DFT results

compound & symmetry & functional & average distance from Co to its 12 nearest neighbors [Å] \\
\hline
Mo$_3$FeCo$_2$B$_3$ & Amm2 & DFT (PBEsol) & 2.416 \\